trigonal BaYNi2P2 (space group P-3m1, no. 164) was studied in DFT-r2SCAN, where its band centre from the Fermi level (filled shells, P 3p) equals -3.45 eV.
Within DFT-r2SCAN, tetragonal Li3Pt2As (space group I4_1/amd, no. 141) is found to have a mean Bader charge (Li) of 0.86 e, a mean Bader charge (Pt) of -1.05 e and a mean Bader charge (As) of -0.47 e.
tetragonal WNi9Ga2 (space group P4/mmm, no. 123) was studied in DFT-r2SCAN, where its field gradient Vzz (W) equals 5.44 ×10²¹ V/m², its field gradient's asymmetry (W) equals 0.00, its field gradient Vzz (Ga) equals 0.69 ×10²¹ V/m², its field gradient's asymmetry (Ga) equals 0.00, its quadrupole coupling size (Ga) equals 2.87 MHz and its highest NQR line (Ga) equals 1.44 MHz.
Within DFT-r2SCAN, rhombohedral Ca3Y5S8 (space group R-3m, no. 166) is found to have a colour CIELAB (L*) of 72, a colour CIELAB (a*) of 14, a colour CIELAB (b*) of 79 and a colour CIELAB (C*) of 81.
Within DFT-r2SCAN, Ti2NbBi (space group P4/mmm) is found to have a formation energy of -0.13 eV per atom.
orthorhombic Cs5AsS4Cl2 (space group Amm2, no. 38) was studied in r2SCAN+rVV10, where its hole mass (along a) equals 2.0 m_e, its hole mass (along b) equals 12 m_e and its hole mass (along c) equals 24 m_e.
Within DFT-r2SCAN, BaPt2Ge2 (space group I4/mmm) is found to have a volume of 21.5 Å³ per atom.
Within DFT-HSE06, triclinic C14H30CuN8O2S2 (space group P-1, no. 2) is found to have a computed band gap of 3.47 eV.
tetragonal SrRh2SiP (space group I4mm, no. 107) was studied in DFT-r2SCAN, where its nearest neighbours (Rh–Si) equals 2.38 Å, its nearest neighbours (Rh–P) equals 2.39 Å and its nearest neighbours (Sr–P) equals 3.18 Å.
orthorhombic Y3NiSi3 (space group Imm2, no. 44) was studied in DFT-r2SCAN, where its magnetisation equals 0.065 T and its spin polarisation at Fermi level equals 20 %.
Within DFT-r2SCAN, tetragonal Y2IrPd (space group P4/mmm, no. 123) is found to have a permittivity at 633 nm (ε1) of -5.4 and a permittivity at 633 nm (ε2) of 9.1.
orthorhombic RbBeScS3 (space group Cmcm, no. 63) was studied in r2SCAN shifted to the HSE06 gap, where its onset of direct absorption at 1 per μm equals 3.19 eV, its computed onset above band gap equals 0.07 eV, its onset of direct absorption at 10 per μm equals 3.71 eV, its direct absorption at 589 nm equals 0.00 per μm and its efficiency of an ideal solar cell 0.5 μm thick by direct absorption equals 2.8 %.
Within DFT-r2SCAN, cubic double perovskite Ba2YBiO6 is found to have a shear modulus of 75.8 GPa, a Young's modulus of 190 GPa, a Poisson ratio of 0.25, a density of 6.97 g/cm³, a hydrostatic bulk modulus of 128 GPa and a universal anisotropy index of 0.18.
Rb2HfMoN4 (space group I-4) was studied in DFT-r2SCAN, where its mean Bader basin volume (Rb) equals 26.2 Å³, its mean Bader basin volume (Hf) equals 13.3 Å³, its mean Bader basin volume (Mo) equals 12.0 Å³ and its mean Bader basin volume (N) equals 19.8 Å³.
Within r2SCAN shifted to the HSE06 gap with spin–orbit coupling, monoclinic RbNa3Ag2Bi2 (space group Pm, no. 6) is found to have a refractive index at long wavelengths of 3.55, an electronic permittivity of 12.6, a refractive index at 589 nm of 3.63, a birefringence at long wavelengths of 0.873, a birefringence at 589 nm of 1.379 and an onset of direct absorption at 1 per μm of 0.66 eV.
Within DFT-r2SCAN, orthorhombic CsMoO2(PO4) (space group Fddd, no. 70) is found to have a mean Bader charge (Cs) of 0.92 e, a mean Bader charge (Mo) of 2.85 e, a mean Bader charge (P) of 3.88 e and a mean Bader charge (O) of -1.28 e.
Within r2SCAN+U, monoclinic LiV2(PO4)3 (space group P2_1/c, no. 14) is found to have an electrons per atom (filled shells, V 3d) of 2.9, a band centre from the valence band top (filled shells, V 3d) of -3.74 eV, an electrons per atom (filled shells, P 3p) of 1.0, a band centre from the valence band top (filled shells, P 3p) of -6.14 eV, an electrons per atom (filled shells, O 2p) of 5.0 and a band centre from the valence band top (filled shells, O 2p) of -3.90 eV.
Within DFT-r2SCAN, monoclinic Sr3Au4Zn7 (space group C2/m, no. 12) is found to have a volume of 20.7 Å³ per atom.
Within DFT-r2SCAN, monoclinic Ti2TaNb8 (space group C2/m, no. 12) is found to have a field gradient Vzz (Ti) of 0.43 ×10²¹ V/m², a field gradient's asymmetry (Ti) of 0.32, a quadrupole coupling size (Ti) of 2.56 MHz, a highest NQR line (Ti) of 0.542 MHz, a field gradient Vzz (Ta) of 2.31 ×10²¹ V/m² and a field gradient's asymmetry (Ta) of 0.52.
Rb3U2NpO9 (space group P-3m1) was studied in r2SCAN+U, where its formation energy equals -3.07 eV per atom.
monoclinic tricalcium uranate (space group P2_1/c, no. 14) was studied in DFT-r2SCAN, where its field gradient Vzz (U) equals 20.3 ×10²¹ V/m² and its field gradient's asymmetry (U) equals 0.53.
tetragonal LiCu2VSe4 (space group P-42m, no. 111) was studied in DFT-r2SCAN, where its nearest neighbours (V–Se) equals 2.33 Å, its nearest neighbours (Cu–Se) equals 2.39 Å and its nearest neighbours (Li–Se) equals 2.55 Å.
Within DFT-r2SCAN, CaZnSi2 (space group Cmcm) is found to have a volume of 19.0 Å³ per atom.
orthorhombic Zr3ZnC (space group Cmmm, no. 65) was studied in DFT-r2SCAN, where its plasma frequency equals 3.10 eV, its rms Fermi velocity equals 3.53 ×10⁵ m/s, its resistivity times mean free path equals 19.6 ×10⁻¹⁶ Ω m², its lowest plasma frequency equals 2.01 eV, its highest plasma frequency equals 4.39 eV and its resistivity times mean free path along best axis equals 10.7 ×10⁻¹⁶ Ω m².